Simulation summary

Calculations on an O atom (bonded to 2 In and 1 Ga; 2.88 Å from the defect) at interstitial H (charge -1; as a hydroxyl; nearest metals Zn at 2.4 Å, Ga at 2.4 Å, Ga at 2.8 Å, Ga at 3.4 Å and Ga at 3.6 Å) in InGaZnO4 quenched into the amorphous state at 270 K ps⁻¹ with r2SCAN meta-GGA (remark: such values missed their lab check; a learned potential made the glass; metals trap two of the electrons, and in HSE06 such forms are almost never as stable as charge +1; includes a lasting rearrangement of the glass) yield an oxygen-17 quadrupolar coupling C_Q of 5.99 MHz and a quadrupole asymmetry parameter η of 0.31.

Calculations on HCOOH* → COOH* + H* on Mo(110) precovered with 5.3 Br/nm² (surface cell area 1.12 nm²) with optB88-vdW//rev-vdW-DF2 (remark: the same calculation in rev-vdW-DF2 missed its lab check on clean surfaces' barriers; the layer rearranges into a higher form than its reference, and a lower one may exist; the barrier may be too high, as the path starts above the reactants' lowest state) yield an intrinsic activation energy of the surface step, from the adsorbed reactant of 0.44 eV and a reverse activation energy relative to the separately adsorbed products of 0.96 eV.